Calculated properties

Calculations on a Ge atom (bonded to 4 Ge at 2.45 to 2.46 Å; 8.4 Å into the Ge from the interface) in a stack of GeO2 on Ge(001) with HSE06 ΔSCF (remark: atoms' shifts narrowly missed their lab check; one small model of the interface) yield a core-level shift (CLS) of Ge 2p from its mean binding energy at interior sites of the germanium layer of 0.00 eV.
With r2SCAN ΔSCF on HSE06 geometries, we obtain for a Ge atom (bonded to 3 Si at 2.40 to 2.69 Å and 1 Ge at 2.45 Å; 3.5 Å from the defect's centre; 4.7 Å into the Si0.5Ge0.5 from the interface) at a Ge vacancy (charge -2; 2.1 Å into the Si0.5Ge0.5 from the interface) in a stack of heteroepitaxial Si<sub>0.5</sub>Ge<sub>0.5</sub> on Si(001) constrained to the substrate's in-plane lattice constant (remark: atoms' shifts narrowly missed their lab check; one small model of the interface) a defect-induced shift in the Ge 2p binding energy of the same atom of -0.85 eV.
Calculations on Ca on Zr's site next to Ge on Zr's site in monoclinic ZrO2 (P21/c) (charge -2, atom: Ge with 6 O at 1.82 to 2.08 Å, part of the defect) with PBEsol ΔSCF on r2SCAN geometries (remark: such values missed their lab check) yield a Ge 2p core-level binding energy shift relative to substitutional Ge on the Zr site in charge state 0 of -0.43 eV.
Calculations on Pt on Ge's site in diamond-cubic Ge (Fd-3m) (at the measured lattice, charge 0, atom: Ge with 1 Pt at 2.38 Å and 3 Ge at 2.43 to 2.44 Å, 2.4 Å from the defect) with HSE06 ΔSCF on r2SCAN geometries (remark: such values missed their lab check; the ground state's spin is unsure; one k-point can split like atoms by about 0.3 eV) yield a ΔE<sub>B</sub>(Ge 2p) relative to the perfect crystal of -0.64 eV.
With PBEsol ΔSCF on HSE06 geometries, we obtain for a Ge atom (bonded to 4 Si at 2.41 to 2.70 Å; 2.1 Å from the defect's centre; 7.4 Å into the Si0.75Ge0.25 from the interface) at a Ge vacancy (charge -2; 6.3 Å into the Si0.75Ge0.25 from the interface) in a stack of SiO<sub>2</sub> on Si<sub>0.75</sub>Ge<sub>0.25</sub>(001) pseudomorphic to Si (remark: atoms' shifts narrowly missed their lab check; one small model of the interface; the alloy is an ordered stand-in) a defect-induced shift in the Ge 2p binding energy of the same atom of -0.95 eV, a Ge 2p ΔBE, initial-state part (with defect minus without, same atom) of -0.86 eV and a screening part of the defect-induced Ge 2p core-level shift (same atom, with vs. without the defect) of -0.09 eV.